Computed values

* clean (10-10)-oriented GaN surface, surface Ga atom (bonded to 3 N, and to F of the adsorbate; 0.1 Å below the adsorbate-free surface's top heavy atom; Ga-N 1.83 to 1.93 Å, Ga-adsorbate F 2.04 Å) beside intact adsorbed SiF4, surface coverage 1.01 nm⁻²: HSE06 ΔSCF on r2SCAN+rVV10 geometries (remark: its lab check passed, but had no case like this; partly dissociated, with a bond stretched by over 18%) core-level Ga 2p3/2 binding-energy shift (relative to the substrate's own line) 0.65 eV
* amorphous InGaZnO4 with 6.9 OH per nm², surface Ga atom (bonded to 4 O, and to F of the adsorbate; 1.1 Å below the adsorbate-free surface's top heavy atom) beside the adsorbed product of the step O-H* + O-MoF5* → (O)2MoF4* + HF (earlier: MoF6 binds at O-H and loses F as HF), coverage 0.86 per nm²: HSE06 ΔSCF on r2SCAN+rVV10 geometries (remark: its lab check passed, but had no case like this; one small patch, and a learned potential made the glass; the surface is metastable, as it has a lower form; the product may have lower forms) core-level Ga 2p3/2 binding-energy shift (relative to the substrate's own line) 0.89 eV